Simulation summary

Within PBEsol, SrNb2O6 (space group P4/mmm) (+1.5% biaxial strain in the (001) plane) is found to have an ε⊥ (normal to the (001) plane) of -0.755 %.

Within PBEsol, MgNaAs (space group P4/nmm, No. 129) (-2.25% biaxial strain in the (001) plane) is found to have an ε⊥ (normal to the (001) plane) of 1.301 %.